Q: What does r2SCAN+rVV10 give for an F atom (bonded to 3 Mo of the surface) of the adsorbed product of the step WF6 → WF5* + F* on Mo(110), with half a layer of O in threefold hollows (2×1) (coverage 0.89 per nm²) (remark: the product may have lower forms)?
A: The closest F–Mo contact distance to the surface is 2.11 Å, the length of the longest bond from fluorine to surface molybdenum is 2.29 Å and the vertical position with respect to the top non-H surface atom prior to adsorption is 0.3 Å.